Simulation summary

## tetragonal RuRh2NiAl4 (space group P4mm), neutral Al vacancy (next to 6 Al, 4 Rh and 4 Ru), supercell size: 32 atoms, reference: pure elements
HSE06 results
remark: doubtful: it includes the strain energy of another functional's geometry
formation energy: 4.68 eV

## K4MnCl6 (space group Im-3m), neutral Mn vacancy, 44-atom cell, from the pure elements
MACE-MPA-0 (machine-learned potential) results
formation energy: 2.23 eV

## monoclinic Mg3Y2Si3N8 (space group Pm), neutral N vacancy (site 4 of 6), supercell size: 32 atoms, reference: pure elements
PBEsol results
formation energy: 3.06 eV

## trigonal FrRb2Br3 (space group P-3m1), neutral Fr on the Rb site, supercell size: 24 atoms, reference: pure elements
HSE06 results
remark: doubtful: it includes the strain energy of another functional's geometry
formation energy: 0.19 eV

## tetragonal La2RhAgBi4 (space group P-4m2), neutral Bi vacancy (site 1 of 3), supercell size: 32 atoms, reference: pure elements
r2SCAN results
remark: doubtful: the cell's symmetry or starting geometry may have kept it from a lower structure
formation energy: 1.09 eV

## tetragonal Mn2Pt9Sn (space group P4/mmm), neutral Pt vacancy (site 4 of 4), supercell size: 24 atoms, reference: pure elements
LDA results
remark: doubtful: it includes the strain energy of another functional's geometry
formation energy: 1.48 eV

## triclinic Ga3BAs4 (space group P1), neutral As vacancy (site 1 of 4), supercell size: 32 atoms, reference: pure elements
HSE06 results
remark: doubtful: it includes the strain energy of another functional's geometry
formation energy: 3.21 eV

## orthorhombic HfCoSi (space group Pnma), neutral Si on the Hf site, supercell size: 24 atoms, reference: pure elements
r2SCAN-L results
remark: doubtful: it includes the strain energy of another functional's geometry
formation energy: 3.40 eV

## trigonal InGa2PAs2 (space group P3m1), neutral As vacancy (next to 4 In), supercell size: 36 atoms, reference: pure elements
SCAN+rVV10 results
remark: doubtful: it includes the strain energy of another functional's geometry
formation energy: 1.90 eV

## orthorhombic Y5Co2Cu (space group Fmmm), neutral Cu vacancy, supercell size: 32 atoms, reference: pure elements
r2SCAN results
formation energy: 1.34 eV

## trigonal Ba6RhSb2 (space group P31m), neutral interstitial Sb, supercell size: 27 atoms, reference: pure elements
PBEsol results
formation energy: -2.15 eV

## Sr2IrAuIn4 (space group Amm2), neutral In-on-Au antisite, 32-atom cell, from the pure elements
HSE06 results
remark: doubtful: it includes the strain energy of another functional's geometry
formation energy: 0.89 eV

## tetragonal cadmium silicon diarsenide (CdSiAs2) (space group P-4m2), neutral Cd vacancy, supercell size: 32 atoms, reference: pure elements
vdW-DF3-opt1 results
remark: doubtful: it includes the strain energy of another functional's geometry
formation energy: 0.41 eV

## tetragonal RbIn4 (space group I4/mmm), neutral In vacancy (4-fold site), In-rich environment, 25 atoms per supercell
GAM results
remark: doubtful: it includes the strain energy of another functional's geometry
formation energy: 0.41 eV

## orthorhombic ZrZnInAl (space group Pmmm), neutral In on the Al site, supercell size: 32 atoms, reference: pure elements
BEEF-vdW results
remark: doubtful: it includes the strain energy of another functional's geometry
formation energy: 0.59 eV

## IrNi3Si2 (space group Pmc21), neutral Si vacancy (next to 4 Ir and 5 Ni), 24-atom cell, from the pure elements
SevenNet-l3i5 (machine-learned potential) results
formation energy: 2.62 eV

## cubic Nb6RhAu (space group Pm-3), neutral Nb on the Rh site, supercell size: 32 atoms, reference: pure elements
SevenNet-0 (machine-learned potential) results
formation energy: 0.76 eV

## trigonal WMoAs2Br2 (space group P3m1), neutral As vacancy (next to 3 W), supercell size: 24 atoms, reference: pure elements
HSE06+D3(BJ) results
remark: doubtful: it includes the strain energy of another functional's geometry
formation energy: 3.59 eV

## monoclinic HfSn3S6Se2 (space group C2/m), neutral interstitial F, supercell size: 24 atoms, reference: pure elements
PET-MAD-S 1.6 (machine-learned potential) results
formation energy: -2.07 eV

## monoclinic AsTe2 (space group P21), neutral Te vacancy (site 1 of 4), As-rich environment, 36 atoms per supercell
PBEsol+D3 results
remark: doubtful: it includes the strain energy of another functional's geometry
formation energy: 1.46 eV

## monoclinic La6SiP2Se3 (space group C2/m), neutral Si on the Se site (site 1 of 2), supercell size: 36 atoms, reference: pure elements
PET-OMat-S (machine-learned potential) results
formation energy: 3.06 eV

## monoclinic Ba2CaSnTe4 (space group P2/m), neutral Te vacancy (next to 3 Ba, 2 Ca and 1 Sn), supercell size: 32 atoms, reference: pure elements
HSE06 results
remark: doubtful: it includes the strain energy of another functional's geometry
formation energy: 3.80 eV

## monoclinic Cu5Si2S7 (space group C2), neutral interstitial S, supercell size: 28 atoms, reference: pure elements
SevenNet-0 (machine-learned potential) results
formation energy: 1.85 eV

## orthorhombic Zr2ZnSi (space group Amm2), neutral Zr vacancy (next to 4 Si and 3 Zn), supercell size: 28 atoms, reference: pure elements
SevenNet-l3i5 (machine-learned potential) results
formation energy: 3.66 eV

## Fr2Tl3I5 (space group C2/m), neutral Tl vacancy (6-fold site), 30-atom cell, from the pure elements
PET-MAD-S 1.6+D3(BJ) (machine-learned potential) results
formation energy: 0.37 eV

## rhombohedral InGa5AlAs7 (space group R3m), neutral interstitial F, supercell size: 42 atoms, reference: pure elements
PBEsol results
formation energy: -2.73 eV

## tetragonal TaNi (space group P4/mmm), neutral Ta vacancy, Ni-rich environment, 32 atoms per supercell
HSE06 results
remark: doubtful: it includes the strain energy of another functional's geometry
formation energy: 1.71 eV

## hexagonal IrZnGa (space group P-62m), neutral Ga vacancy, supercell size: 27 atoms, reference: pure elements
PBEsol results
remark: doubtful
formation energy: 2.05 eV

## tetragonal Sr2MgPd4Sb3 (space group P-4m2), neutral Sb vacancy (4-fold site), supercell size: 30 atoms, reference: pure elements
PET-MAD-S 1.6 (machine-learned potential) results
remark: doubtful: the cell's symmetry or starting geometry may have kept it from a lower structure
formation energy: 3.51 eV

## monoclinic NbWS3Te (space group Pm), neutral S vacancy (site 3 of 3), supercell size: 36 atoms, reference: pure elements
HSE06+D3(BJ) results
remark: doubtful: it includes the strain energy of another functional's geometry
formation energy: 3.80 eV

## orthorhombic manganese ditelluride (MnTe2) (space group Cmcm), neutral Mn on the Te site, Te-rich environment, 24 atoms per supercell
BEEF-vdW results
remark: doubtful: it includes the strain energy of another functional's geometry
formation energy: 1.15 eV

## orthorhombic Ti3Nb3Ir2 (space group Pmm2), neutral Ti vacancy (site 2 of 2), supercell size: 32 atoms, reference: pure elements
r2SCAN results
formation energy: 3.05 eV